First-principles data

initially bare Si(100), with buckled dimers (p(2×2)), after adding 13.5 F per nm², one impact of a neutral 25 eV Cl atom, incident along the normal, aimed at a point 0.1 Å from the highest Si atom, on a line that passes 1.30 Å from F 0.8 Å above the top and 1.50 Å from F 0.6 Å above the top, slab at 0 K, at the moment of the greatest force on the projectile | PBEsol on r2SCAN geometries (remark: not checked against measurements; one trajectory, not a mean) | E$_{pot}$ − E$_{pot}$(slab at rest, projectile at ∞) 12.18 eV
bare monoclinic HfO2(-111), one impact of a neutral 25 eV Br atom, incident along the normal, aimed at a point 0.1 Å from the highest Hf atom, on a line that passes 1.69 Å from O at the top and 0.10 Å from Hf 0.9 Å below the top, slab at 0 K, at the moment of the greatest force on the projectile | r2SCAN+rVV10 on r2SCAN geometries (remark: not checked against measurements; one trajectory, not a mean) | E$_{pot}$ − E$_{pot}$(slab at rest, projectile at ∞) 17.45 eV